First-principles data

With PBEsol, we obtain for Ba2Au5BiSb2 (P-4m2) an electronic DOS in a window of about ±0.2 eV centered on the Fermi energy of 0.413 states/eV per atom.

With PBEsol, we obtain for BaHgP (P63/mmc) an electronic DOS in a window of about ±0.2 eV centered on the Fermi energy of 0.821 states/eV per atom.

With LAK, we obtain for Sc2TiInO6 (R3) an electronic DOS in a window of about ±0.2 eV centered on the Fermi energy of 0.368 states/eV per atom, a spin polarization ratio near the Fermi energy of 100 % and a largest single-site spin moment (m_max) of 0.794 μ_B.

With r²SCAN, we obtain for Zr5Ta (P-62m) an electronic DOS in a window of about ±0.2 eV centered on the Fermi energy of 1.232 states/eV per atom.

With HSE06, we obtain for AlB2-type NbB2 (+3% shear strain between [11-20] and [0001]) an electronic DOS in a window of about ±0.2 eV centered on the Fermi energy of 0.275 states/eV per atom and a Fermi-surface average of v_F of 10.29 10⁵ m/s.

Calculations on Ir5GaAl4 (P4/mmm) (+1.5% shear strain between [110] and [001]) with LDA yield an electronic DOS in a window of about ±0.2 eV centered on the Fermi energy of 0.310 states/eV per atom.

Calculations on Nb3MoAs6 (Cm) (at 9 GPa) with HSE06 yield an electronic DOS in a window of about ±0.2 eV centered on the Fermi energy of 0.248 states/eV per atom.

Calculations on Ba2CuPd3Zn4 (C222) with PBEsol yield an electronic DOS in a window of about ±0.2 eV centered on the Fermi energy of 0.472 states/eV per atom.